DFT results

PET-OMAD-S+D3(BJ) (machine-learned potential) predicts that SiO2 (silica) in No. 152 (under 5 GPa) has a ΔH relative to P6222 of -75.00 meV/atom.